Formula & Symmetry & Functional & Result \\
\hline
orthorhombic NiMgY & Pmma & r2SCAN & Drude plasma frequency 3.04 eV; root mean square (RMS) electron velocity on the Fermi surface 3.34 ×10⁵ m/s; ρ0 × λ 19.5 ×10⁻¹⁶ Ω m²; minimum plasma frequency 2.22 eV; plasma frequency along the direction where it is highest 3.79 eV; ρλ along the most favorable axis 12.3 ×10⁻¹⁶ Ω m² \\
orthorhombic PtNi2Y2 & Immm & r2SCAN & Drude plasma frequency 3.51 eV; root mean square (RMS) electron velocity on the Fermi surface 3.00 ×10⁵ m/s; ρ0 × λ 13.1 ×10⁻¹⁶ Ω m²; minimum plasma frequency 3.08 eV; plasma frequency along the direction where it is highest 3.80 eV; ρλ along the most favorable axis 11.2 ×10⁻¹⁶ Ω m² \\
tetragonal Sn2GaMgSr & I-4m2 & r2SCAN & Drude plasma frequency 4.30 eV; root mean square (RMS) electron velocity on the Fermi surface 7.41 ×10⁵ m/s; ρ0 × λ 21.5 ×10⁻¹⁶ Ω m²; minimum plasma frequency 3.49 eV; plasma frequency along the direction where it is highest 5.57 eV; ρλ along the most favorable axis 13.9 ×10⁻¹⁶ Ω m² \\
rhombohedral VHf3Te8 & R-3m & r2SCAN+rVV10 & Drude plasma frequency 1.89 eV; root mean square (RMS) electron velocity on the Fermi surface 3.34 ×10⁵ m/s; ρ0 × λ 64.1 ×10⁻¹⁶ Ω m²; minimum plasma frequency 0.81 eV; plasma frequency along the direction where it is highest 2.24 eV; ρλ along the most favorable axis 48.2 ×10⁻¹⁶ Ω m² \\
Mn5Si3-type Zr5Si3 & P63/mcm & r2SCAN & Drude plasma frequency 2.78 eV; root mean square (RMS) electron velocity on the Fermi surface 3.98 ×10⁵ m/s; ρ0 × λ 26.4 ×10⁻¹⁶ Ω m²; minimum plasma frequency 2.42 eV; plasma frequency along the direction where it is highest 3.38 eV; ρλ along the most favorable axis 19.2 ×10⁻¹⁶ Ω m² \\
cubic RuGd2Li & Fm-3m & r2SCAN & Drude plasma frequency 3.82 eV; root mean square (RMS) electron velocity on the Fermi surface 5.07 ×10⁵ m/s; ρ0 × λ 18.0 ×10⁻¹⁶ Ω m²; transport spin polarization Pt 62 % \\
orthorhombic Zn9Cu4La11 & Cmmm & r2SCAN & Drude plasma frequency 2.23 eV; root mean square (RMS) electron velocity on the Fermi surface 2.39 ×10⁵ m/s; ρ0 × λ 26.5 ×10⁻¹⁶ Ω m²; minimum plasma frequency 1.58 eV; plasma frequency along the direction where it is highest 2.69 eV; ρλ along the most favorable axis 19.0 ×10⁻¹⁶ Ω m² \\
tetragonal Rh4MnY2P3 & P-4m2 & r2SCAN & Drude plasma frequency 1.82 eV; root mean square (RMS) electron velocity on the Fermi surface 2.08 ×10⁵ m/s; ρ0 × λ 35.4 ×10⁻¹⁶ Ω m²; minimum plasma frequency 1.80 eV; plasma frequency along the direction where it is highest 1.86 eV; ρλ along the most favorable axis 31.3 ×10⁻¹⁶ Ω m² \\
monoclinic BiGaIn2 & P2_1/m & r2SCAN+rVV10 & Drude plasma frequency 7.15 eV; root mean square (RMS) electron velocity on the Fermi surface 10.5 ×10⁵ m/s; ρ0 × λ 10.8 ×10⁻¹⁶ Ω m²; minimum plasma frequency 5.86 eV; plasma frequency along the direction where it is highest 8.25 eV; ρλ along the most favorable axis 8.57 ×10⁻¹⁶ Ω m² \\
Y4MgPd5 & P4/mmm & r2SCAN & Drude plasma frequency 5.20 eV; root mean square (RMS) electron velocity on the Fermi surface 6.91 ×10⁵ m/s; ρ0 × λ 13.0 ×10⁻¹⁶ Ω m²; minimum plasma frequency 4.63 eV; plasma frequency along the direction where it is highest 5.46 eV; ρλ along the most favorable axis 12.0 ×10⁻¹⁶ Ω m² \\
hexagonal Sn3NiCo2Sc3 & P-62m & r2SCAN & Drude plasma frequency 2.35 eV; root mean square (RMS) electron velocity on the Fermi surface 2.76 ×10⁵ m/s; ρ0 × λ 27.2 ×10⁻¹⁶ Ω m²; minimum plasma frequency 1.78 eV; plasma frequency along the direction where it is highest 3.20 eV; ρλ along the most favorable axis 16.0 ×10⁻¹⁶ Ω m² \\
orthorhombic VRh2Si & Cmcm & r2SCAN & Drude plasma frequency 2.67 eV; root mean square (RMS) electron velocity on the Fermi surface 2.26 ×10⁵ m/s; ρ0 × λ 19.1 ×10⁻¹⁶ Ω m²; minimum plasma frequency 1.75 eV; plasma frequency along the direction where it is highest 3.85 eV; ρλ along the most favorable axis 9.80 ×10⁻¹⁶ Ω m² \\